DFT-r2SCAN run on KPdBr3 (space group Pnma) finished: net magnetic moment μ = 0.00 μB per atom